[r²SCAN] TbRuSi [Pnma, #62] (remark: metallic, and in good metals electrons carry most of the heat): electronic thermal conductivity κe at 300 K estimated using the Wiedemann-Franz law = 9.7 W/(m K), bulk modulus divided by modulus of rigidity = 2.47, longitudinal speed of sound = 4.89 km/s, transverse acoustic velocity = 2.51 km/s, mean sound velocity vm = 2.81 km/s, Debye temperature = 320 K, minimum phonon thermal conductivity = 0.81 W/(m K)
[r²SCAN+rVV10] Cs3BaPb2Br9 [P-3m1, #164]: mean Cs Bader volume = 44.1 Å^3, mean Ba Bader volume = 27.7 Å^3, mean Pb Bader volume = 23.9 Å^3, mean Br Bader volume = 44.8 Å^3